Computed values

When cerium substituting for gallium in GaN is calculated with HSE06, the r_min(Ce–N), charge state q = +1 is 2.14 Å, the magnitude of the Ce displacement from its lattice site for defect charge +1 is 0.05 Å, the r_min(Ce–N), charge state q = 0 is 2.25 Å and the magnitude of the Ce displacement from its lattice site for defect charge 0 is 0.02 Å.